## amorphous SiO2 surface with an OH density of 4.1 nm⁻², isopropoxodimethylaluminium adsorbed on a full inhibitor layer of (dimethylamino)trimethylsilane (bound by SiMe3(NMe2) + H* → SiC3H9* + C2H7N; 2.8 per nm²), less one molecule per cell,, lateral cell area 1.45 nm², under 10 Pa of gas
transition-state theory on r²SCAN+rVV10 results
remark: not checked against measurements; one patch of a glass that a learned potential made; the slab has a lower form; with estimated vibrations
log10 of the equilibrium fractional coverage by the intact molecule at 250 °C, ignoring reactions: -5.2